Calculated properties

Task: estimate the r²SCAN+rVV10 result for K2Dy4Cu4S9 in C2/m (remark: 4f moments left out).
Answer: net magnetic moment 0.0 μB per atom

Q: What does r2SCAN give for Fe2CuGe2 in Pnma?
A: The net magnetic moment is 0.0 μB per atom.

Q: What does r²SCAN+rVV10 give for BaSeO3 in P21/m?
A: The net magnetic moment is 0.0 μB per atom.

Task: estimate the r2SCAN result for Ca2PtIrO6 in C2/m.
Answer: net magnetic moment 0.0 μB per atom